Computed values

r2SCAN, of the electrons alone, at long wavelengths predicts that Ca3Zr2Ta2O12 (P-1) has a birefringence of 0.055 and a refractive index of 2.112.
r2SCAN+U, of the electrons alone, at long wavelengths predicts that Rh₂WO₆ (P4₂/mnm) has a birefringence of 0.196 and a refractive index of 3.231.
In experiments on LiF (Fm-3m), the refractive index is 1.3921 (at 589.3 nm, 294 K). r2SCAN, of the electrons alone, at long wavelengths gives wurtzite LiF a birefringence of 0.004 and a refractive index of 1.353.
r2SCAN, of the electrons alone, at long wavelengths predicts that Si₃P₃H (Pnma) has a birefringence of 0.592 and a refractive index of 2.619.
r2SCAN, of the electrons alone, at long wavelengths predicts that Zn₂NCl (Pna2₁) has a birefringence of 0.047 and a refractive index of 2.084.
HSE06, of the electrons alone, at long wavelengths predicts that InTaOF₄ (P4/mmm) has a birefringence of 0.247 and a refractive index of 1.675.
r2SCAN0, of the electrons alone, at long wavelengths predicts that HoLuF₆ (Fm-3m) has a birefringence of 0.000 and a refractive index of 1.352.
r2SCAN, of the electrons alone, at long wavelengths predicts that Ba₁₂Hf₆Zr₅TiO₃₆ (C2/m) has a birefringence of 0.000.